Computed values

crystal & symmetry & system & method & remark & result \\
\hline
rhombohedral WS2 & - & sulfur monovacancy (VS), 3a (0, 0, 0.42) & HSE06 & - & transition level above valence band (0/-1) 1.05 eV; transition level below conduction band (0/-1) 0.55 eV \\
trigonal BiGaTeO6 & P312, no. 149 & substitutional chromium on the gallium site (CrGa) & DD-RSH-CAM & - & transition level above valence band (+1/0) 0.27 eV \\
monoclinic La3ONS2 & C2/m, no. 12 & substitutional fluorine on the oxygen site (FO) & r2SCAN with HSE06 band edges & further charges may be stable & transition level above valence band (+1/0) 2.88 eV \\
rhombohedral BaTiO3 & R3m & Co on Ti's site & r2SCAN with HSE06 band edges & - & transition level above valence band (0/-1) 1.40 eV; transition level below conduction band (0/-1) 2.57 eV; transition level above valence band (-1/-2) 2.08 eV; transition level below conduction band (-1/-2) 1.88 eV; transition level above valence band (-2/-3) 3.48 eV; transition level below conduction band (-2/-3) 0.48 eV \\
SrSn3S4 & Pm & Gd on Sn's site, site 1a at 0.21 0 0.51 & r2SCAN+rVV10 with HSE06 band edges & further charges may be stable; 4f levels left out & transition level above valence band (+1/0) 1.08 eV \\
monoclinic AgGeSiP3 & Cm, no. 8 & substitutional strontium on the silver site (SrAg) & HSE06 & further charges may be stable & transition level above valence band (+1/-1) 0.11 eV; transition level below conduction band (+1/-1) 0.20 eV \\
orthorhombic RhSbS3 & Pnma, no. 62 & antimony monovacancy (VSb) & HSE06 & - & transition level above valence band (-1/-2) 0.57 eV; transition level below conduction band (-1/-2) 0.67 eV; transition level above valence band (-2/-3) 0.61 eV; transition level below conduction band (-2/-3) 0.63 eV \\
monoclinic RbTaO3 & C2/m & V on Ta's site, site 4i at 0.26 0 0.7 & DD-RSH-CAM & - & transition level above valence band (-1/-2) 5.18 eV; transition level below conduction band (-1/-2) 1.82 eV \\
cubic Ba4Sb6O19 & I23, no. 197 & hydrogen interstitial (H_i) & r2SCAN with HSE06 band edges & - & transition level above valence band (+1/0) 2.73 eV \\
rhombohedral CdGa4As4Se & R3m, no. 160 & substitutional fluorine on the selenium site (FSe) & HSE06 & - & transition level above valence band (+1/-1) 0.83 eV; transition level below conduction band (+1/-1) 0.28 eV \\
tetragonal AgCuZnSnTe4 & I-4, no. 82 & substitutional fluorine on the tellurium site (FTe) & HSE06 & - & transition level above valence band (+1/-1) 0.27 eV; transition level below conduction band (+1/-1) 0.17 eV \\
orthorhombic Sb2SeS2 & Pnma, no. 62 & selenium monovacancy (VSe) & DD-RSH-CAM & further charges may be stable; By its imaginary polar vibration the perfect crystal would distort at 0 K, and these numbers are for the undistorted form & transition level above valence band (+2/0) 0.28 eV; transition level below conduction band (+2/0) 0.32 eV \\
tetragonal MgSnN2 & I-42d, no. 122 & native nitrogen interstitial (N_i) & r2SCAN with HSE06 band edges & - & transition level above valence band (+2/+1) 0.65 eV \\
Sr2Sb2O2Se3 & C2/m & Nd on Sr's site & HSE06 & By its imaginary polar vibration the perfect crystal would distort at 0 K, and these numbers are for the undistorted form; 4f levels left out & transition level above valence band (+1/-1) 0.76 eV; transition level below conduction band (+1/-1) 0.40 eV \\
orthorhombic CaB4S7 & Pmn21, no. 31 & native boron interstitial (B_i) & HSE06 & further charges may be stable & transition level above valence band (+3/+2) 0.71 eV; transition level below conduction band (+3/+2) 3.07 eV; transition level above valence band (+2/+1) 1.79 eV; transition level below conduction band (+2/+1) 1.98 eV; transition level above valence band (+1/-1) 2.12 eV; transition level below conduction band (+1/-1) 1.66 eV \\
tetragonal NaLi3SiO4 & I41/a, no. 88 & oxygen monovacancy (VO), 16f site at (0.1, 0.41, 0.45) & r2SCAN with HSE06 band edges & further charges may be stable & transition level above valence band (+2/0) 3.56 eV; transition level below conduction band (+2/0) 2.91 eV \\
h-BN & - & substitutional carbon on the nitrogen site complexed with a nitrogen monovacancy (CN–VN) & r2SCAN & C_N–v_N(0) is lower with its parts further apart & transition level above valence band (+1/0) 0.69 eV \\
rhombohedral LaAlO3 & R-3c & Mg on Al's site next to a vacancy of Al & PBE0 & the host may rearrange around Mg_Al–v_Al(0); a level of Mg_Al–v_Al may be missing & transition level above valence band (0/-2) 1.72 eV \\
monoclinic Zn3O(SO4)2 & P21/m, no. 11 & native oxygen interstitial (O_i) & r2SCAN with HSE06 band edges & - & transition level above valence band (+2/+1) 0.21 eV \\
InGa3As4 & P-43m & As vacancy & HSE06 & - & transition level above valence band (+1/0) 0.73 eV; transition level below conduction band (+1/0) 0.26 eV; transition level above valence band (0/-1) 0.79 eV; transition level below conduction band (0/-1) 0.21 eV \\
rock-salt PbTe & Fm-3m, no. 225 & substitutional cobalt on the lead site (CoPb) & r2SCAN+rVV10 with HSE06 band edges & further charges may be stable & transition level above valence band (0/-1) 0.80 eV; transition level below conduction band (0/-1) 0.35 eV \\
chalcopyrite CdSiSb2 & - & native silicon interstitial (Si_i) & HSE06 & further charges may be stable & transition level above valence band (+2/0) 0.28 eV; transition level below conduction band (+2/0) 0.66 eV; transition level above valence band (0/-2) 0.85 eV; transition level below conduction band (0/-2) 0.09 eV \\
cubic SiAs4Se8 & F-43m, no. 216 & native silicon interstitial (Si_i) & HSE06 & further charges may be stable & transition level above valence band (+4/+2) 0.55 eV; transition level below conduction band (+4/+2) 0.48 eV; transition level above valence band (+2/+1) 1.01 eV; transition level below conduction band (+2/+1) 0.02 eV; transition level above valence band (+1/0) 1.03 eV; transition level below conduction band (+1/0) 0.00 eV \\
zinc-blende GeSi & - & substitutional strontium on the germanium site (SrGe) & HSE06 & further charges may be stable & transition level above valence band (0/-1) 0.33 eV; transition level below conduction band (0/-1) 0.77 eV; transition level above valence band (-1/-2) 0.77 eV; transition level below conduction band (-1/-2) 0.33 eV \\